DFT results

Si-N cleavage reaction in silicon nitride wet etching by aqueous OH⁻ (model cluster Si(NH2)2(OH)-NHSiH3), no further explicit waters, etchant at 1 mol/L, associative path
functional: ωB97M-V/SMD//B3LYP-D4
remark: this method missed its lab check; with so few waters the separated reactants lie too high, so the etchant seems too reactive; ωB97M-V's Si-N barriers are far below those from measured etch rates
gas-phase electronic energy term in the Gibbs free energy barrier ΔG‡ at 25 °C: 25.9 kJ/mol
solvation part of ΔG_act (continuum model, T = 25 °C): 40.6 kJ/mol
ZPE part of the Gibbs barrier (25 °C): -1.7 kJ/mol
thermal correction to ΔH‡ at 25 °C (ZPE not included): -3.6 kJ/mol
−TΔ‡S (25 °C): 8.8 kJ/mol

the aqueous cleavage of the Si-O bond of Si(OSi(OH)3)2F-OSi(OH)3 (a cluster model of SiO2) by H3PO4, 3 further explicit waters, etchant at 1 mol/L, associative path
functional: ωB97M-V/SMD//B3LYP-D4
remark: this method missed its lab check
gas-phase electronic energy term in the Gibbs free energy barrier ΔG‡ at 25 °C: -90.6 kJ/mol
solvation part of ΔG_act (continuum model, T = 25 °C): 84.1 kJ/mol
ZPE part of the Gibbs barrier (25 °C): 8.8 kJ/mol
thermal correction to ΔH‡ at 25 °C (ZPE not included): -8.8 kJ/mol
−TΔ‡S (25 °C): 79.3 kJ/mol

aqueous cleavage of the Si-O bond of Si(OH)2-O in the ring Si(OH)2O(SiH2O)2 (a cluster model of strained SiO2) by water, associative pathway in pure water, 3 extra explicit H2O
functional: ωB97M-V/SMD//B3LYP-D4
remark: this method missed its lab check
gas-phase electronic energy term in the Gibbs free energy barrier ΔG‡ at 25 °C: 10.5 kJ/mol
solvation part of ΔG_act (continuum model, T = 25 °C): 10.7 kJ/mol
ZPE part of the Gibbs barrier (25 °C): 12.9 kJ/mol
thermal correction to ΔH‡ at 25 °C (ZPE not included): -4.1 kJ/mol
−TΔ‡S (25 °C): 52.4 kJ/mol

aqueous reaction of water with the InP model cluster In(OH)2(H2O)-PH2 that breaks the In–P bond, hydrolysis in pure water, 2 additional explicit water molecules
functional: ωB97M-V/SMD//B3LYP-D4
remark: this method missed its lab check; the metal has fewer neighbors than in many solids, so may react far more easily than its film; the metal may hold too few waters; ωB97M-V's barriers on metals are below measured ones
gas-phase electronic energy term in the Gibbs free energy barrier ΔG‡ at 25 °C: 129.1 kJ/mol
solvation part of ΔG_act (continuum model, T = 25 °C): -20.8 kJ/mol
ZPE part of the Gibbs barrier (25 °C): -15.0 kJ/mol
thermal correction to ΔH‡ at 25 °C (ZPE not included): -1.5 kJ/mol
−TΔ‡S (25 °C): 3.3 kJ/mol